First-principles data

## NbV4Au5 in P4/mmm
PET-OMat-S (machine-learned potential) results
enthalpy of formation: 0.02 eV/atom

## AuS in P63/mmc
HSE06+D3(BJ) results
remark: doubtful: it includes the strain energy of another functional's geometry
enthalpy of formation: 0.36 eV/atom